Compound, Symmetry, Method, Result
C5H12ClNO2, P21, r²SCAN+rVV10, electron effective mass at 2° from the a axis 2.5 m_0; b-axis electron effective mass 18 m_0; electron effective mass me* at 2° from the (001) normal 30 m_0
FeV2Se4, Cm, DFT (r2SCAN), electron effective mass me* at 10° from the (001) normal 1.2 m_0; b-axis electron effective mass 1.8 m_0; electron effective mass at 10° from the a axis 5.1 m_0
SrMgBiI, R-3m, r²SCAN+rVV10, me* in the ab plane 0.26 m_0; electron effective mass along c 2.2 m_0
CsSrFe2Br8, P-1, r²SCAN+U+rVV10, electron effective mass along the a axis 4.0 m_0
Cs3AlTe3, P21/c, r²SCAN+rVV10, electron effective mass me* at 13° from the (001) normal 0.64 m_0; b-axis electron effective mass 0.77 m_0; electron effective mass at 13° from the a axis 3.4 m_0
InPO4·2H2O, P21/c, DFT (r2SCAN), me* (9° from a*) 0.50 m_0; b-axis electron effective mass 0.51 m_0; effective electron mass at 9° to the c direction 0.53 m_0
TlNpVO6, C2, DFT (r2SCAN), electron effective mass along the a axis 3.8 m_0; b-axis electron effective mass 4.4 m_0
Mg4SnSe6, Cc, r²SCAN+rVV10, b-axis electron effective mass 0.28 m_0; electron effective mass me* at 3° from the (001) normal 0.30 m_0; electron effective mass at 3° from the a axis 0.37 m_0
La2Ti3O9, P63/m, DFT (r2SCAN), me* in the ab plane 17 m_0; electron effective mass along c 8.0 m_0
C22H15Cl2O6P, P1, r²SCAN+rVV10, electron effective mass at 6° from [011] 10 m_0; electron effective mass at 5° from [110] 16 m_0
NaYMnWO6, P21, r²SCAN+U, b-axis electron effective mass 5.7 m_0; electron effective mass at 20° from the a axis 16 m_0; electron effective mass me* at 20° from the (001) normal 22 m_0
Li4Co3OF11, P1, r²SCAN+U, electron effective mass at 14° from the normal to the ac plane 16 m_0